Simulation summary

Calculations on trilithium antimonide(11-20) surface (P6$_3$/mmc, No. 194) (9.1-Å-thick slab) with PBE+D3 (remark: doubtful: it includes the strain energy of another functional's geometry) yield a surface energy of 0.75 J/m².